DFT results

Calculations on VPSe in Immm with HSE06 yield a magnetization M of 0.30 Bohr magnetons per atom.
Calculations on Ni3Co in P4/nmm with MS0 yield a magnetization M of 1.00 Bohr magnetons per atom. In experiments on Co0.25Ni0.75 (alloy, Fm-3m), the saturation moment per atom is 0.89 μB.
Calculations on SrMnWO6 in P312 with PBEsol+SOC yield a magnetization M of 0.33 Bohr magnetons per atom.
Calculations on NiCo5Cr2 in I4/mmm with r²SCAN+rVV10 yield a magnetization M of 1.39 Bohr magnetons per atom.
Calculations on Pd4Ni2Co6Fe3 in Cm (33% unlike-species pairs, Cm ordering) with HSEsol yield a magnetization M of 1.61 Bohr magnetons per atom.
Calculations on infinite-layer YNiO2 in P4/mmm with PBEsol (remark: doubtful) yield a magnetization M of 0.04 Bohr magnetons per atom.
With r2SCAN, we obtain for Fe5CoPd2Ni2 in P4/mmm (+2% biaxial strain in the (001) plane, other dimensions held) a magnetization M of 1.97 Bohr magnetons per atom.
With OFR2, we obtain for manganese(II) nitride in I4/mmm ((001) biaxial strain, ε = +1%) (remark: not the ground state) a magnetization M of 1.40 Bohr magnetons per atom.